Simulation summary

Task: estimate the r²SCAN result for scheelite-type LuVO4 (I41/a) (at 300 K).
Answer: κ_lat 6.3 W/m-K, kL (no isotope scattering) 6.3 W/m-K, polycrystalline lattice thermal conductivity (100 nm grain size) 4.3 W/m-K, lattice contribution to the thermal diffusivity 2.3 mm²/s, ρc_v 2.71 MJ/(m³ K) and anharmonic phonon linewidth as a percentage of phonon frequency (weighted by heat capacity) 1.8
In experiments on LuVO4 (I41/amd), the thermal conductivity is 7.5 W/(m K) (single crystal, along a, undoped, approximate literature average).